v2-sregTM predicts that B20 manganese silicide (+1.5% biaxial strain in the (001) plane) has a density of states within about 0.2 eV of the Fermi level of 0.509 states/eV per atom, a spin polarisation near the Fermi level of -74.14 % and a largest spin moment on one atom of 1.091 μB. Measurements on unstrained MnSi (B20, P213) find an ordered moment of 0.4 μB (for Mn, approximate, low-temperature helical phase).
r2SCAN+SOC gives Pb₄SnS₃Se₂ in Imm2, no. 44 (-3% biaxial strain in the (100) plane) an energy relative to the unstrained cell of 18.24 meV/atom and a mean in-plane stress, positive in tension of -3.372 GPa.